Calculated properties

Calculations on the V_O–C_Al center in sapphire (alumina) (M_tot = 1 μ_B at q = 0, M_tot = 2 μ_B at q = -1) with DFT-HSE06 (remark: it has rearranged away from the named sites; one charge is never the lowest (negative U); the same atoms are lower as another defect; other motions may carry the capture; the carrier changes its orbital on the way; one vibration describes it poorly; such barriers missed their lab check, and real ones can be far lower) yield a Marcus barrier for hole capture in charge state -1 of 0.21 eV.

Calculations on the point defect Ir_In in bixbyite indium oxide in #206 (In site in a shell of 6 O, mean radius 2.18 Å, charge states +2 and +1 with net moments of 2 μB and 1 μB respectively) with HISS (remark: such barriers missed their lab check, and real ones can be far lower) yield an activation barrier for capture of an electron at charge +2, Marcus model of 0.41 eV.

With HISS, we obtain for the Cu_i–C_O center in alpha-quartz silica (spin-polarized, total moment 1 μB at charge state 0 and 0 μB at charge state -1, not the lowest-energy structure but a metastable one at charge state 0) (remark: one vibration describes it poorly; such barriers missed their lab check, and real ones can be far lower) an activation barrier for capture of an electron at charge 0, Marcus model of 1.02 eV.

With HISS, we obtain for the V_Al–Zn_Al center in aluminum nitride (AlN) (M_tot = 2 μ_B at q = 0, M_tot = 3 μ_B at q = -1) (remark: the spin is unsure; may be a broken-symmetry spin state; other motions may carry the capture; the carrier changes its orbital on the way; such barriers missed their lab check, and real ones can be far lower) a Marcus barrier for hole capture in charge state -1 of 0.67 eV.